α-Ga, (100) plane strained biaxially by +1%
functional: PBEsol
remark: doubtful
DOS near E_F (about ±0.2 eV): 0.196 states/eV per atom

ordered Sn0.5Ge0.5 (space group Pmm2)
functional: PBE
remark: doubtful
DOS near E_F (about ±0.2 eV): 0.097 states/eV per atom

ZrTi2N3 (space group Immm), -3% biaxial strain parallel to (001), zero out-of-plane strain
functional: r2SCAN
DOS near E_F (about ±0.2 eV): 0.386 states/eV per atom
E_strained − E_unstrained: 43.30 meV per atom
direction-averaged in-plane stress σ_ip (positive for tension): -23.24 GPa

FeIrNi2 (space group Pmm2), at p = 12 GPa
functional: PBE
remark: doubtful
DOS near E_F (about ±0.2 eV): 1.123 states/eV per atom

cubic BaMoO3, (110) plane strained biaxially by -1%
functional: vdW-DF-C09
remark: doubtful: the k-mesh, or the interpolation on it, may be too coarse
DOS near E_F (about ±0.2 eV): 0.369 states/eV per atom

Ti2TaRu3 (space group P4/mmm)
functional: PBEsol
remark: doubtful
DOS near E_F (about ±0.2 eV): 0.530 states/eV per atom

MgCuH3F (space group Amm2)
functional: PBEsol
DOS near E_F (about ±0.2 eV): 0.085 states/eV per atom
Voigt–Reuss–Hill shear modulus: 14.51 GPa
VRH Young's modulus: 38.68 GPa

Co3InN (space group Pm-3m), [111] axis strained by +2%, remaining dimensions unchanged
functional: PBE
DOS near E_F (about ±0.2 eV): 0.578 states/eV per atom
spin polarisation of the electronic states near the Fermi level: -43.80 %
largest single-site spin moment (m_max): 0.987 μB
E_strained − E_unstrained: 3.903 meV per atom
applied uniaxial stress (σ > 0 for tension): 6.002 GPa

VNbC2 (space group P-6m2), on the lattice of TaNbC2
functional: WC
DOS near E_F (about ±0.2 eV): 0.660 states/eV per atom
mean carrier speed at the Fermi energy: 3.900 10⁵ m/s

KLaIrO4 (space group I4mm)
functional: vdW-DF-cx
DOS near E_F (about ±0.2 eV): 0.531 states/eV per atom

alpha-NiS (space group P63/mmc), +2.4% biaxial strain in the (11-20) plane
functional: r2SCAN
DOS near E_F (about ±0.2 eV): 0.577 states/eV per atom

NbZrO4 (space group P4/mmm)
functional: TPSS
DOS near E_F (about ±0.2 eV): 0.724 states/eV per atom

3R-NbS2
functional: LDA (VWN)
DOS near E_F (about ±0.2 eV): 0.859 states/eV per atom
mean carrier speed at the Fermi energy: 2.548 10⁵ m/s

RuNiGe4 (space group R-3m), (11-20) plane strained biaxially by +2%
functional: PBE
DOS near E_F (about ±0.2 eV): 0.485 states/eV per atom
E_strained − E_unstrained: 4.548 meV per atom
direction-averaged in-plane stress σ_ip (positive for tension): 2.039 GPa

MgAg2 (space group Immm), -2.25% [001] uniaxial strain
functional: LDA
DOS near E_F (about ±0.2 eV): 0.288 states/eV per atom
mean carrier speed at the Fermi energy: 12.46 10⁵ m/s
E_strained − E_unstrained: 2.097 meV per atom
applied uniaxial stress (σ > 0 for tension): -2.112 GPa

Ga5PAs2Sb2 (space group R3m), at p = 6 GPa
functional: PBEsol
remark: doubtful
DOS near E_F (about ±0.2 eV): 0.026 states/eV per atom